Calculated properties

[DFT-r2SCAN] monoclinic Al7ScN8 (Cm), hydrogen incorporated on the nitrogen sublattice, ordered alloy, Wyckoff position 4b coordinated by 3 Al and 1 Sc atoms at 1.91 Å on average: hydrogen Bader net charge at a total defect charge of +2 = -0.84 e, hydrogen Bader net charge at a total defect charge of +1 = -0.89 e, hydrogen Bader net charge at a total defect charge of 0 = -0.90 e, hydrogen Bader net charge at a total defect charge of -1 = -0.99 e, hydrogen Bader net charge at a total defect charge of -2 = -0.91 e
[r2SCAN+rVV10] alpha-germanium monoselenide (Pnma), interstitial hydrogen: hydrogen Bader net charge at a total defect charge of +1 = -0.26 e, hydrogen Bader net charge at a total defect charge of -1 = -0.39 e
[DFT-PBEsol] interstitial hydrogen in an m-ZrO2(010) stack contacted on both sides by TiN(001) electrodes, in the electrode, 3.6 Å from interface 2, 9.2×10¹³ cm⁻² (remark: one site in one model): hydrogen Bader charge = 0.23 e
[r2SCAN+rVV10] cubic In4AsP3 (P-43m), interstitial hydrogen, ordered phase of the alloy: hydrogen Bader net charge at a total defect charge of +1 = -0.56 e, hydrogen Bader net charge at a total defect charge of -1 = -0.56 e
[DFT-HSE06] an adatom of H on free-standing monolayer MoSi2N4 (remark: such sites, shapes and spins missed their lab check): net Bader charge of H in the -1 charge state = -0.70 e
[DFT-HSE06] interstitial H in a heterostructure of amorphous HfO2 between Ti3AlC(001) electrodes, in the electrode, 4.0 Å from interface 1, 7.2×10¹³ cm⁻² (remark: one site in one model; run without spin): hydrogen Bader charge = -0.90 e
[DFT-r2SCAN] alpha-quartz GeO2 (P3121), H on O's site: hydrogen Bader net charge at a total defect charge of +1 = -0.27 e, hydrogen Bader net charge at a total defect charge of 0 = -0.24 e, hydrogen Bader net charge at a total defect charge of -1 = -0.17 e
[r2SCAN+rVV10] cubic AlIn3As4 (P-43m), interstitial hydrogen, ordered phase of the alloy: hydrogen Bader net charge at a total defect charge of +1 = -0.31 e, hydrogen Bader net charge at a total defect charge of -1 = -0.76 e